Computed values

Mn4FeRu3Ni4Ga4 (P-43m) / hybrid DFT (HSE06) / DOS near E_F (about ±0.4 eV): 0.204 states/eV per atom / electron spin polarization in an energy window around E_F: 44.81 % / largest on-site spin moment: 4.079 μ_B
monoclinic CuGeO3 (P2_1/c, monoclinic), +3% equibiaxial strain in (001) / vdW-DF2 / DOS near E_F (about ±0.4 eV): 0.482 states/eV per atom